[HSE06-D3//r²SCAN+rVV10] Br₂ on clean monoclinic HfO₂(1̄11), coverage 0.76 per nm², reacted: split into Br (on Hf) and Br (on O), 1 Br-Br bond opened (remark: not checked against measurements; other products may be lower): reactive adsorption energy from the gas (negative if exothermic) = -1.28 eV